We ran HSE06 on r²SCAN geometries on an O atom (bonded to 2 Ga and 1 Zn; 3.80 Å from the defect) at interstitial H (charge -1; as a hydroxyl; nearest metals Zn at 2.4 Å, Zn at 2.6 Å, Zn at 2.6 Å, Zn at 2.6 Å and Zn at 2.7 Å) in amorphous Ga-Zn oxide (Ga:Zn = 1:2) (remark: such values missed their lab check; a learned potential made the glass; metals trap two of the electrons, and in HSE06 such forms are almost never as stable as charge +1; includes a lasting rearrangement of the glass) and found that its ¹⁷O quadrupolar coupling constant C_Q is 4.92 MHz.

When an O atom (bonded to 1 In and 3 Zn; 3.32 Å from the defect) at an O vacancy (charge 0; the missing O was bonded to 4 Zn; nearest metals Zn at 1.6 Å, Zn at 1.6 Å, Zn at 1.7 Å, Zn at 2.1 Å and Ga at 3.5 Å) in amorphous In-Ga-Zn-O (In:Ga:Zn = 5:1:6) is calculated with LAK on r²SCAN geometries (remark: such values missed their lab check; a learned potential made the glass), the ¹⁷O quadrupolar coupling constant C_Q is 2.20 MHz.

We ran DFT-r2SCAN on an O atom (bonded to 3 Ga; 3.67 Å from the defect) at interstitial H (charge -1; as H on metal; nearest metals Zn at 1.6 Å, Ga at 1.8 Å, Ga at 2.7 Å, Ga at 2.8 Å and Ga at 2.8 Å) in amorphous Ga-Zn oxide (Ga:Zn = 5:1) (remark: such values missed their lab check; a learned potential made the glass; usually not the lowest form at this charge) and found that its ¹⁷O quadrupolar coupling constant C_Q is 5.50 MHz and its asymmetry parameter η of the electric field gradient tensor is 0.50.

We ran HSE06 on r²SCAN geometries on an O atom (bonded to 3 Ga; 3.40 Å from the defect) at interstitial H (charge -1; as H on metal; nearest metals Ga at 1.7 Å, In at 1.8 Å, Ga at 2.3 Å, In at 2.8 Å and Ga at 3.6 Å) in amorphous In-Ga oxide (In:Ga = 1:5) (remark: such values missed their lab check; a learned potential made the glass; usually not the lowest form at this charge) and found that its ¹⁷O quadrupolar coupling constant C_Q is 6.22 MHz.

We ran DFT-r2SCAN on an O atom (bonded to 2 In, 1 Ga and 1 Zn; 2.82 Å from the defect) at interstitial H (charge -1; as a hydroxyl; nearest metals Ga at 2.3 Å, Zn at 2.5 Å, In at 2.6 Å, In at 2.8 Å and Zn at 2.8 Å) in amorphous In-Ga-Zn-O (In:Ga:Zn = 3:1:2) (remark: such values missed their lab check; a learned potential made the glass; it may ionize in a larger cell; metals trap two of the electrons, and in HSE06 such forms are almost never as stable as charge +1) and found that its ¹⁷O quadrupolar coupling constant C_Q is -1.16 MHz and its asymmetry parameter η of the electric field gradient tensor is 0.40.

When an O atom (bonded to 1 In and 3 Zn; 2.98 Å from the defect) at an O vacancy holding one H (charge +1; as H on metal; the missing O was bonded to 1 In and 3 Zn; nearest metals Zn at 1.9 Å, Zn at 1.9 Å, In at 2.4 Å, Zn at 2.8 Å and In at 3.0 Å) in amorphous ternary oxide containing indium and zinc in a mole ratio of 1 to 2 is calculated with HSE06 on r²SCAN geometries (remark: such values missed their lab check; a learned potential made the glass; includes a lasting rearrangement of the glass), the ¹⁷O quadrupolar coupling constant C_Q is -2.17 MHz.

When an O atom (bonded to 4 In; 3.09 Å from the defect) at an O vacancy (charge +2; the missing O was bonded to 3 In and 1 Zn; nearest metals In at 2.3 Å, In at 2.3 Å, In at 2.6 Å, Zn at 2.7 Å and In at 3.3 Å) in amorphous ternary oxide containing indium and zinc in a mole ratio of 2 to 1 is calculated with LAK on r²SCAN geometries (remark: such values missed their lab check; a learned potential made the glass; includes a lasting rearrangement of the glass), the ¹⁷O quadrupolar coupling constant C_Q is 2.24 MHz.

We ran HSE06 on r²SCAN geometries on an O atom (bonded to 2 Ga and 1 Zn; 2.82 Å from the defect) at an O vacancy holding two H (charge 0; as two H on metals; the missing O was bonded to 1 In, 1 Ga and 1 Zn; nearest metals Zn at 1.8 Å, Ga at 2.1 Å, In at 2.6 Å, Ga at 3.1 Å and Ga at 3.2 Å) in amorphous In-Ga-Zn-O (In:Ga:Zn = 1:2:1) (remark: such values missed their lab check; a learned potential made the glass) and found that its ¹⁷O quadrupolar coupling constant C_Q is 5.40 MHz.

When an O atom (bonded to 1 In and 2 Ga at 1.84 to 2.08 Å) in amorphous In-Ga-Zn-O (In:Ga:Zn = 2:3:1) (defect-free, quenched sample 5) is calculated with HSE06 on r²SCAN geometries (remark: such values missed their lab check; a learned potential made the glass), the ¹⁷O quadrupolar coupling constant C_Q is 3.20 MHz.

When an O atom (bonded to 1 In and 2 Ga; 3.40 Å from the defect) at an O vacancy (charge +2; the missing O was bonded to 2 Ga and 1 Zn; nearest metals Ga at 1.6 Å, Ga at 2.4 Å, Zn at 2.7 Å, Ga at 3.0 Å and Ga at 3.5 Å) in amorphous In-Ga-Zn oxide (In:Ga:Zn = 1:4:1) is calculated with LAK on r²SCAN geometries (remark: such values missed their lab check; a learned potential made the glass; includes a lasting rearrangement of the glass), the ¹⁷O quadrupolar coupling constant C_Q is 2.84 MHz.

When an O atom (bonded to 2 Ga and 2 Zn; 3.12 Å from the defect) (the higher in coupling of 2 such) at an O vacancy holding two H (charge 0; as two H on metals; the missing O was bonded to 2 Ga and 1 Zn; nearest metals Ga at 1.8 Å, Ga at 1.9 Å, Zn at 2.4 Å, Zn at 2.6 Å and Ga at 3.4 Å) in amorphous ternary oxide containing gallium and zinc in a mole ratio of 1 to 1 is calculated with LAK on r²SCAN geometries (remark: such values missed their lab check; a learned potential made the glass; includes a lasting rearrangement of the glass), the ¹⁷O quadrupolar coupling constant C_Q is 3.31 MHz.

When an O atom (bonded to 2 Ga and 1 Zn; 2.58 Å from the defect) at an O vacancy with one H 2.8 Å away (charge -1; as H on metal; the missing O was bonded to 2 Ga and 1 Zn; the metals nearest to the vacant site are Ga at 1.5 Å, Ga at 1.5 Å, Zn at 2.6 Å, Ga at 3.5 Å and Zn at 3.5 Å) in amorphous ternary oxide containing gallium and zinc in a mole ratio of 2 to 1 is calculated with LAK on r²SCAN geometries (remark: such values missed their lab check; a learned potential made the glass; metals trap two of the electrons), the ¹⁷O quadrupolar coupling constant C_Q is 5.20 MHz.